Q: What does HISS give for the point defect Pd_Ge in germanium-I (net spin 0 μB at charge 0 and 1 μB at charge -1) (remark: the spin is unsure; other motions may carry the capture; the carrier changes its orbital on the way; such barriers missed their lab check, and real ones can be far lower)?
A: The Marcus hole-capture barrier, q = -1 is 0.26 eV.

Q: What does r2SCAN with HSE06 band edges give for the point defect Re_Zn in cubic zinc sulphide (with chemical potentials relative to the elements of 0 eV for Re and 0 eV for Zn) (remark: the defect may not keep this charge in a larger cell; an unsure finite-size correction; not checked against measurements)?
A: The charge-state +4 formation energy (EF at the VB maximum) is 2.28 eV.